Computed values

Zr3CuN in Cmcm | r2SCAN meta-GGA | crystallographic density D_x 7.04 g cm⁻³ | formation energy ΔE_cp relative to the most competing phases -27 meV per atom | energy of cohesion 6.09 eV/atom | DOS(E_F) 0.66 per eV per atom